{"formula": "MgPdIn", "sg": "F-43m", "case": "wavelength: 633, thickness: 10", "xc": "PBEsol", "b* color value (+ yellow, − blue)": 26, "CIELAB chroma C*ab": 28, "fraction of incident solar radiation absorbed by a flat surface [%]": 18, "T_vis (daylight, 10 nm thick film) [%]": 53, "width of the photon-energy interval showing hyperbolic behaviour [eV]": 0.00, "polarization-dependent reflectance difference (633 nm) [points]": 0}